Sc2InN3 (P-3m1); DFT-LDA (remark: doubtful: it includes the strain energy of another functional's geometry); E − E(C2/m order, 50% unlike pairs): -11.31 meV per atom
Hf3Nb3C2N4 (C2/m), C2/m order with 33% unlike pairs; PET-OMat-S (machine-learned potential); E − E(C2/m order, 50% unlike pairs): -1.198 meV per atom
In5Al3N8 (C2/m), C2/m order with 58% unlike pairs; PET-OMat-S (machine-learned potential); E − E(C2/m order, 50% unlike pairs): 0.908 meV per atom